With vdW-DF-C09, we obtain for the epsilon-Ag3Sn (100) surface (7.2 Å thick) (remark: doubtful: the k-mesh, or the interpolation on it, may be too coarse) a near-Fermi-level density of states (DOS, window half-width ≈ 0.2 eV) of 0.293 states/eV per atom.
With DFT-PBEsol, we obtain for the monoclinic NbWSi4 (100) surface (C2/m) (16.1 Å thick) a near-Fermi-level density of states (DOS, window half-width ≈ 0.2 eV) of 0.451 states/eV per atom.
With DFT-PBEsol, we obtain for the (100) surface of AgAuSn (I4mm) (7.3 Å film) (remark: doubtful) a near-Fermi-level density of states (DOS, window half-width ≈ 0.2 eV) of 0.361 states/eV per atom.
Calculations on the orthorhombic Hf2ZrCN2 (010) surface (Imm2) (9.2 Å thick) with DFT-PBE yield a near-Fermi-level density of states (DOS, window half-width ≈ 0.2 eV) of 0.229 states/eV per atom.
With DFT-PBE, we obtain for the fluorite-type AuGa2 (111) surface (10.5 Å thick) a near-Fermi-level density of states (DOS, window half-width ≈ 0.2 eV) of 0.422 states/eV per atom.
With DFT-PBEsol, we obtain for the rhombohedral V2O3 (0001) surface (4.7 Å thick) a near-Fermi-level density of states (DOS, window half-width ≈ 0.2 eV) of 0.752 states/eV per atom.
With DFT (LDA), we obtain for a two-dimensional (2D) nanosheet of arsenolamprite (As) (layer count 3) a near-Fermi-level density of states (DOS, window half-width ≈ 0.2 eV) of 0.077 states/eV per atom.
Calculations on the tetragonal LiMnAs (100) surface (P4/nmm) (5.7 Å thick) with DFT-r2SCAN (remark: not the ground state) yield a near-Fermi-level density of states (DOS, window half-width ≈ 0.2 eV) of 0.528 states/eV per atom, a spin polarization near E_F of 40.07 % and a highest spin magnetic moment among all atomic sites of 3.203 μB.